Computed values

Formula  Space group  Functional  Result
Hf2PTe2  R-3m  r2SCAN+rVV10  exfoliation energy (E_exf) 22.4 meV/Å^2; E_exf 56 meV per atom; monolayer density of states at the Fermi level 0.28 per eV per atom; work function W of the 2D sheet 5.02 eV; layer thickness between outermost atomic planes 6.54 Å
Yb(NO3)3  P21/c  r2SCAN+rVV10  exfoliation energy (E_exf) 15.0 meV/Å^2; E_exf 17 meV per atom; single-layer ionization energy (IE) 8.42 eV
Cd(NH2)I  Pmma  r2SCAN+rVV10  exfoliation energy (E_exf) 17.4 meV/Å^2; E_exf 53 meV per atom; single-layer ionization energy (IE) 5.81 eV; depth of the monolayer conduction band minimum below the vacuum level 2.66 eV
BaRuP  P4/nmm  r2SCAN+rVV10  exfoliation energy (E_exf) 43.1 meV/Å^2; E_exf 117 meV per atom; monolayer density of states at the Fermi level 0.51 per eV per atom; work function W of the 2D sheet 2.96 eV; monolayer total magnetic moment 0.64 μB per formula unit
PdPt3S8  R-3m  r2SCAN+rVV10  exfoliation energy (E_exf) 19.7 meV/Å^2; E_exf 71 meV per atom; E_exf (lower-energy stacking) 22.0 meV/Å^2
NbTeSe  R3m  r2SCAN+rVV10  exfoliation energy (E_exf) 23.6 meV/Å^2; E_exf 88 meV per atom; work function difference ΔΦ between the two faces of the monolayer 0.39 eV; monolayer total magnetic moment 0.98 μB per formula unit; layer thickness between outermost atomic planes 3.49 Å
FeS (iron monosulfide)  P4/nmm  r2SCAN+rVV10  exfoliation energy (E_exf) 20.5 meV/Å^2; E_exf 75 meV per atom; single-layer ionization energy (IE) 5.23 eV; depth of the monolayer conduction band minimum below the vacuum level 4.54 eV; layer thickness between outermost atomic planes 2.54 Å
Mn2PdO6  P-31m  r2SCAN+U+rVV10  exfoliation energy (E_exf) 21.9 meV/Å^2; E_exf 54 meV per atom; E_exf (lower-energy stacking) 22.6 meV/Å^2; single-layer ionization energy (IE) 8.68 eV
KSnBr2F  P21/m  r2SCAN+rVV10  exfoliation energy (E_exf) 15.8 meV/Å^2; E_exf 52 meV per atom; single-layer ionization energy (IE) 6.14 eV
Mn2TeS6  C2/m  r2SCAN+rVV10  exfoliation energy (E_exf) 17.8 meV/Å^2; E_exf 64 meV per atom; E_exf (lower-energy stacking) 18.8 meV/Å^2
MoTe2  Pmn21  r2SCAN+rVV10  exfoliation energy (E_exf) 21.3 meV/Å^2; E_exf 78 meV per atom; monolayer density of states at the Fermi level 0.17 per eV per atom; single-layer band overlap 0.18 eV; work function W of the 2D sheet 4.70 eV
LiUBr4  C2/m  r2SCAN+rVV10  exfoliation energy (E_exf) 10.6 meV/Å^2; E_exf 52 meV per atom; E_exf (lower-energy stacking) 11.2 meV/Å^2; single-layer ionization energy (IE) 4.81 eV
C12H8FeN4S2  C2/c  r2SCAN+rVV10  exfoliation energy (E_exf) 13.0 meV/Å^2; E_exf 29 meV per atom; single-layer ionization energy (IE) 4.54 eV; depth of the monolayer conduction band minimum below the vacuum level 3.31 eV
As2SeS2  R-3m  r2SCAN+rVV10  exfoliation energy (E_exf) 19.4 meV/Å^2; E_exf 45 meV per atom; single-layer ionization energy (IE) 5.92 eV; depth of the monolayer conduction band minimum below the vacuum level 4.82 eV
SnP2O6F2  P-3  r2SCAN+rVV10  exfoliation energy (E_exf) 13.3 meV/Å^2; E_exf 26 meV per atom; single-layer ionization energy (IE) 8.97 eV
CdOH  C2/m  r2SCAN+rVV10  exfoliation energy (E_exf) 27.2 meV/Å^2; E_exf 90 meV per atom; single-layer ionization energy (IE) 3.48 eV; depth of the monolayer conduction band minimum below the vacuum level 1.85 eV
PdTeSe  P3m1  r2SCAN+rVV10  exfoliation energy (E_exf) 40.7 meV/Å^2; E_exf 179 meV per atom; work function difference ΔΦ between the two faces of the monolayer 0.87 eV; layer thickness between outermost atomic planes 2.73 Å
FeCrO2Cl2  Pmm2  r2SCAN+U+rVV10  exfoliation energy (E_exf) 14.9 meV/Å^2; E_exf 31 meV per atom; work function difference ΔΦ between the two faces of the monolayer 0.04 eV; monolayer total magnetic moment 3 μB per formula unit
CdI2 (cadmium diiodide)  R-3m  r2SCAN+rVV10  exfoliation energy (E_exf) 12.6 meV/Å^2; E_exf 66 meV per atom; single-layer ionization energy (IE) 6.64 eV
GeS (germanium(II) sulfide)  Imm2  r2SCAN+rVV10  exfoliation energy (E_exf) 14.8 meV/Å^2; E_exf 59 meV per atom; E_exf (lower-energy stacking) 27.0 meV/Å^2; single-layer ionization energy (IE) 5.33 eV; depth of the monolayer conduction band minimum below the vacuum level 3.35 eV
Re2O7  P212121  r2SCAN+rVV10  exfoliation energy (E_exf) 21.8 meV/Å^2; E_exf 40 meV per atom; single-layer ionization energy (IE) 9.18 eV
C14H10CdN6S2  P-1  r2SCAN+rVV10  exfoliation energy (E_exf) 14.5 meV/Å^2; E_exf 24 meV per atom; single-layer ionization energy (IE) 5.68 eV; depth of the monolayer conduction band minimum below the vacuum level 3.50 eV
Ta2WSe6  C2/m  r2SCAN+rVV10  exfoliation energy (E_exf) 23.0 meV/Å^2; E_exf 78 meV per atom; E_exf (lower-energy stacking) 24.0 meV/Å^2; work function W of the 2D sheet 5.28 eV; layer thickness between outermost atomic planes 3.58 Å
CH5MnO4P  Pnma  r2SCAN+rVV10  exfoliation energy (E_exf) 9.8 meV/Å^2; E_exf 11 meV per atom; single-layer ionization energy (IE) 4.32 eV; depth of the monolayer conduction band minimum below the vacuum level 0.77 eV